Calculated properties

compound, symmetry, system, functional, EA [eV]
beryllium zinc tin arsenide (BeZnSn2As4), "I-4, #82", "(001) facet, half a plane of As termination above ZnSn, from the bulk band edges", HSE06, 4.1